We ran r²SCAN+rVV10 on a 6-atom antimony cluster on the bare (001) face of β-Mo2N (unreacted with the surface) (remark: this method missed its lab check; the slab's magnetism may be an artefact) and found that its energy of the heaped or upright form less the flat-lying form is 1.62 eV.

We ran CCSD(T)//ωB97X-D3(BJ) on the ligand redistribution TaI5(g) + Al(CH3)2Cl(g) → TaClI4(g) + Al(CH3)2I(g) (remark: not checked against measurements) and found that its 298 K reaction enthalpy is 2.0 kJ mol⁻¹.